Calculated properties

[ωB97M-V//ωB97X-D3(BJ)] gaseous MoCl(NMe2), name: chloro(dimethylamido)molybdenum: ΔE_elec(triplet − quintet) = 0.48 eV
[B2GP-PLYP-D3(BJ)//ωB97X-D3(BJ)] gaseous OsF5⁻, quintet, anion of: osmium pentafluoride: ΔE_elec(triplet − quintet) = 0.43 eV
[PBE0-D3(BJ)//ωB97X-D3(BJ)] gaseous Mo(dmae)2, name: bis(2-dimethylaminoethoxo)molybdenum (remark: a ground state's spin is unsure): ΔE_elec(triplet − quintet) = 0.32 eV
[ωB97M-V//ωB97X-D3(BJ)] gaseous Fe(acac)⁻, quintet, anion of: (acetylacetonato)iron (remark: the triplet is spin-contaminated, so the true gap may differ much): ΔE_elec(triplet − quintet) = 0.18 eV
[ωB97M-V//ωB97X-D3(BJ)] gaseous MoCpH2⁻, quintet, anion of: (cyclopentadienyl)dihydridomolybdenum: ΔE_elec(triplet − quintet) = 0.15 eV
[ωB97M-V//ωB97X-D3(BJ)] gaseous NbMe2⁻, quintet, anion of: dimethylniobium (remark: a ground state's spin is unsure): ΔE_elec(triplet − quintet) = -0.01 eV
[ωB97M-V//ωB97X-D3(BJ)] gaseous OsBr3⁻, quintet, anion of: osmium tribromide: ΔE_elec(triplet − quintet) = 0.56 eV
[r2SCAN-D4//ωB97X-D3(BJ)] gaseous Os(OH)⁻, quintet, anion of: hydroxoosmium: ΔE_elec(triplet − quintet) = 0.34 eV
[ωB97M-V//ωB97X-D3(BJ)] gaseous W(OMe)⁺, quintet, cation of: methoxotungsten: ΔE_elec(triplet − quintet) = 0.27 eV
[ωB97M-V//ωB97X-D3(BJ)] gaseous MoSF⁻, quintet, anion of: fluorosulfidomolybdenum (remark: a ground state's spin is unsure): ΔE_elec(triplet − quintet) = 0.03 eV
[PBE0-D3(BJ)//ωB97X-D3(BJ)] gaseous CoClBr⁺, quintet, cation of: bromochlorocobalt (remark: the triplet is spin-contaminated, so the true gap may differ much): ΔE_elec(triplet − quintet) = 0.55 eV
[ωB97M-V//ωB97X-D3(BJ)] gaseous V(NMe2), name: (dimethylamido)vanadium (remark: the triplet is spin-contaminated, so the true gap may differ much): ΔE_elec(triplet − quintet) = 0.37 eV